Ga4Si in F-43m; r2SCAN+rVV10; density 2.73 g/cm³; energy above competing phases 587 meV/atom; cohesive energy 2.80 eV/atom
RaTh2Au2Si4 in P-6m2; GGA-PBE; magnetic moment 0.00 μB/atom
Li2N2W in P63/mmc; r²SCAN; magnetic moment 0.00 μB/atom
Pd2CuAg5 in P4/mmm, (112) surface; r²SCAN (remark: on (112), with the saddle 0.04 eV below the gas); barrier to splitting gaseous H2 in r2SCAN 0.00 eV
F6HgPb2 in Immm; HSE; computed least direct gap 4.43 eV
alpha-Ta5Si3 in I4/mcm, (321) surface; r²SCAN; work function 4.28 eV
GaAs, doped with 10^18.5 cm⁻³ Ge, grown at 480 °C with anion share 0; VASP (PBEsol with hybrid band edges); log10 of the holes per cm³ 17.77; log10 of the compensating charge per cm³ 18.04; log10 of the solubility per cm³ 18.92; supersaturation -0.0667 eV
LaAlH6 in R-3m, Be on Al's site; r2SCAN, against HSE06's band edges; defect's donor level, below the conduction-band bottom 1.17 eV; dopant's acceptor level above the valence-band top 2.19 eV; defect's deepest level, from the nearer band edge 1.17 eV
LiSSi in P-3m1; a learned potential, on slabs that it relaxed and DFT didn't; mean surface energy of the equilibrium shape, from slabs that a learned potential relaxed and DFT didn't 0.48 J/m²; share of the equilibrium shape on its main form of face, from slabs that a learned potential relaxed and DFT didn't 63 %; flatness of the equilibrium shape, from slabs that a learned potential relaxed and DFT didn't 3.11; elongation of the equilibrium shape, from slabs that a learned potential relaxed and DFT didn't 1; sphericity of the equilibrium shape, from slabs that a learned potential relaxed and DFT didn't 0.73
ScPdAs in P4/nmm; r2SCAN+rVV10; density 7.28 g/cm³; cohesive energy 5.09 eV/atom; states at Fermi level 0.051 per eV per atom
BrClF4La2 in R3m; PBEsol ΔSCF; Stokes shift of Ce³⁺ 0.65 eV; depth of Ce³⁺'s 5d level below the conduction band 1.14 eV
RbLiS in P4/nmm; evGW0 from PBE; least direct gap by evGW0 5.02 eV
(110) cubic antiperovskite Ba3NSb surface in Pm-3m; GGA-PBE; ionization potential 1.64 eV
B2 cesium bromide; an optimally tuned hybrid (PBE-based); tuned share of exact exchange at short range 47.6 %; spread of the Wannier function that it's tuned on 2.42 Å²
Al-doped 4H-SiC (N_Al = 10^20.5 cm⁻³, T_growth = 2200 °C, anion share = 0.7); our DFT code (r2SCAN) (remark: in holes, at the solubility limit); log10 of the doping limit per cm³ 20.61
seligmannite (AsCuPbS3); r2SCAN+rVV10; density-of-states mass of the electrons 0.83 mₑ; electron mass in the lightest direction 0.31 mₑ; electron mass in the heaviest direction 1.89 mₑ; electrons' distance to the next band at their edge 0.19 eV; density-of-states mass of the holes 1.22 mₑ; hole mass in the lightest direction 0.42 mₑ